Calculated properties

Task: estimate the transition-state theory on optB88-vdW//r2SCAN+rVV10 (no better than guessing on published processes) result for the initial uptake of RuO4 after the inhibitor thiophene (100 Pa; a layer with a one-molecule gap in each cell wherever it stays) on bare TiN(100) surface relative to an amorphous Si3N4 surface with NH2 and NH densities of 4.3 and 4.3 nm⁻² (precursor at 10 Pa) (remark: r2SCAN+rVV10 missed its lab check on sticking probabilities; first steps on ideal surfaces, not a film's selectivity; one patch of a glass that a learned potential made; the limits are for a further step that takes 1 s or no time; the slab has a lower form; this approach missed its lab check on selectivity).
Answer: lower limit of log10 of the uptake rate on TiN(100) over that on Si3N4 (350 °C) 6.7 and upper limit of log10 of the uptake rate on TiN(100) over that on Si3N4 (350 °C) 8.4